DFT results

Compound & Space group & Theory & Result \\
\hline
La6Mg23As & Fm-3m & r²SCAN & unscreened free-electron (Drude) plasma energy 2.04 eV; lowest plasmon energy 10.73 eV; plasmonic quality factor −ε_1/ε_2 at 633 nm 0.74; absorptance averaged over the solar spectrum in the opaque limit 33 %; luminous transmittance of a 10 nm thick film 27 %; mean imaginary dielectric constant ε₂ due to interband transitions at wavelengths of 800 to 2500 nm 52 \\
Sr4Au2Bi5 & P2/m & r2SCAN+rVV10 & unscreened free-electron (Drude) plasma energy 4.48 eV; lowest of the three principal unscreened plasma energies 2.77 eV; lowest plasmon energy 2.88 eV; width of the transparent window on the high-energy side of the plasmon 0.00 eV; plasmonic quality factor −ε_1/ε_2 at 633 nm 0.43; absorptance averaged over the solar spectrum in the opaque limit 35 % \\
La2MgAu3Ga4 & P-4m2 & r²SCAN & unscreened free-electron (Drude) plasma energy 4.79 eV; lowest of the three principal unscreened plasma energies 4.08 eV; lowest plasmon energy 13.05 eV; plasmonic quality factor −ε_1/ε_2 at 633 nm 0.09; absorptance averaged over the solar spectrum in the opaque limit 41 %; luminous transmittance of a 10 nm thick film 28 % \\
Rh4Zn3Ga & P4/mmm & r²SCAN & unscreened free-electron (Drude) plasma energy 6.65 eV; lowest plasmon energy 16.01 eV; absorptance averaged over the solar spectrum in the opaque limit 39 %; luminous transmittance of a 10 nm thick film 29 %; width of the energy range where the principal components of Re ε differ in sign 0.00 eV; mean imaginary dielectric constant ε₂ due to interband transitions at wavelengths of 800 to 2500 nm 13 \\
Ta2V3Mo3 & Immm & r²SCAN & unscreened free-electron (Drude) plasma energy 6.63 eV; lowest of the three principal unscreened plasma energies 5.75 eV; lowest plasmon energy 11.72 eV; plasmonic quality factor −ε_1/ε_2 at 633 nm 0.15; absorptance averaged over the solar spectrum in the opaque limit 33 %; luminous transmittance of a 10 nm thick film 16 % \\
CsCl-type VFe & - & r²SCAN & unscreened free-electron (Drude) plasma energy 5.75 eV; lowest plasmon energy 6.94 eV; absorptance averaged over the solar spectrum in the opaque limit 42 %; luminous transmittance of a 10 nm thick film 25 %; mean imaginary dielectric constant ε₂ due to interband transitions at wavelengths of 800 to 2500 nm 25 \\
ScNiZn & Pnma & r²SCAN & unscreened free-electron (Drude) plasma energy 3.97 eV; lowest of the three principal unscreened plasma energies 2.75 eV; lowest plasmon energy 13.18 eV; plasmonic quality factor −ε_1/ε_2 at 633 nm 0.17; absorptance averaged over the solar spectrum in the opaque limit 36 %; luminous transmittance of a 10 nm thick film 21 % \\
TiPdSi & P21/m & r²SCAN & unscreened free-electron (Drude) plasma energy 1.66 eV; lowest of the three principal unscreened plasma energies 1.14 eV; lowest plasmon energy 18.32 eV; absorptance averaged over the solar spectrum in the opaque limit 45 %; luminous transmittance of a 10 nm thick film 20 %; width of the energy range where the principal components of Re ε differ in sign 0.00 eV \\
PdPtCuIn & F-43m & r²SCAN & unscreened free-electron (Drude) plasma energy 7.09 eV; plasmonic quality factor −ε_1/ε_2 at 633 nm 0.68; absorptance averaged over the solar spectrum in the opaque limit 31 %; luminous transmittance of a 10 nm thick film 38 %; mean imaginary dielectric constant ε₂ due to interband transitions at wavelengths of 800 to 2500 nm 16 \\
CaBi(AsO4)2 & I-4 & r²SCAN & unscreened free-electron (Drude) plasma energy 1.62 eV; lowest of the three principal unscreened plasma energies 0.98 eV; absorptance averaged over the solar spectrum in the opaque limit 82 %; luminous transmittance of a 10 nm thick film 85 %; width of the energy range where the principal components of Re ε differ in sign 0.07 eV; mean imaginary dielectric constant ε₂ due to interband transitions at wavelengths of 800 to 2500 nm 6.0 \\
YRh3Zn2 & P6/mmm & r²SCAN & unscreened free-electron (Drude) plasma energy 4.55 eV; lowest of the three principal unscreened plasma energies 3.76 eV; lowest plasmon energy 7.62 eV; plasmonic quality factor −ε_1/ε_2 at 633 nm 0.70; absorptance averaged over the solar spectrum in the opaque limit 33 %; luminous transmittance of a 10 nm thick film 29 % \\
Ti2V3B6 & Cmmm & r²SCAN & unscreened free-electron (Drude) plasma energy 3.14 eV; lowest of the three principal unscreened plasma energies 2.38 eV; lowest plasmon energy 22.87 eV; absorptance averaged over the solar spectrum in the opaque limit 45 %; luminous transmittance of a 10 nm thick film 24 %; width of the energy range where the principal components of Re ε differ in sign 0.00 eV \\